## NbSiC2 [R3m], (11-20) surface, 8.0 Å film
DFT-PBE results
density of states within about 0.2 eV of the Fermi energy: 0.286 states/eV per atom

## NiGe, (010) thin film, thickness of about 10 Å, with substitution of the outermost Ni by Co
DFT (LDA) results
density of states within about 0.2 eV of the Fermi energy: 0.585 states/eV per atom
spin polarization around the Fermi energy: -11.56 %
max. atomic spin moment ms: 0.163 μ_B

## V₂CO [R3̄m]
DFT-PBEsol results
density of states within about 0.2 eV of the Fermi energy: 0.532 states/eV per atom
mean carrier speed at the Fermi energy: 4.018 10⁵ m/s

## IrInBi [F-43m], (110) surface, 11.4 Å film
DFT (r2SCAN) results
density of states within about 0.2 eV of the Fermi energy: 0.502 states/eV per atom

## Ag [R3̄m]
PBE+D3 results
density of states within about 0.2 eV of the Fermi energy: 0.274 states/eV per atom
mean carrier speed at the Fermi energy: 12.99 10⁵ m/s

## Zr3CN, (0001) film, about 10 Å thick, with Si for the outermost C
DFT-PBE results
density of states within about 0.2 eV of the Fermi energy: 0.823 states/eV per atom

## InAlAs2 [P-3m1]
r2SCAN+D4 results
density of states within about 0.2 eV of the Fermi energy: 0.323 states/eV per atom
mean carrier speed at the Fermi energy: 6.134 10⁵ m/s

## NiPdSi₂(1 0 0) surface [P2₁], film 4.5 angstroms in thickness
DFT (r2SCAN) results
density of states within about 0.2 eV of the Fermi energy: 0.384 states/eV per atom

## ordered NbAs₀.₅P₀.₅(0 1 0) surface [Imm2], film 5.1 angstroms in thickness
DFT-PBE results
density of states within about 0.2 eV of the Fermi energy: 0.873 states/eV per atom

## PtPb, (101̄0) thin film, thickness of about 11 Å, with substitution of the outermost Pb by Sb
DFT-PBEsol results
remark: doubtful: the k-mesh, or the interpolation on it, may be too coarse
density of states within about 0.2 eV of the Fermi energy: 0.534 states/eV per atom

## ordered W₀.₅Mo₀.₅N [P3m1]
DFT-PBE results
density of states within about 0.2 eV of the Fermi energy: 0.607 states/eV per atom

## Pd₃In, (100) thin film, ~8 Å thick ({110} of the parent tetragonal lattice)
PW91 results
density of states within about 0.2 eV of the Fermi energy: 0.546 states/eV per atom

## TaNbN [P3m1]
AM05 results
density of states within about 0.2 eV of the Fermi energy: 0.366 states/eV per atom
mean carrier speed at the Fermi energy: 6.610 10⁵ m/s

## ThBiSe(1 0 1) surface [P4/nmm], film 11.6 angstroms in thickness
DFT (r2SCAN) results
remark: doubtful
density of states within about 0.2 eV of the Fermi energy: 0.314 states/eV per atom

## α-ZrSi [Pnma], (100) surface, 14.0 Å film
DFT-PBE results
density of states within about 0.2 eV of the Fermi energy: 0.543 states/eV per atom

## CsCl-type AlRu
DFT-PBE results
density of states within about 0.2 eV of the Fermi energy: 0.769 states/eV per atom
mean carrier speed at the Fermi energy: 5.702 10⁵ m/s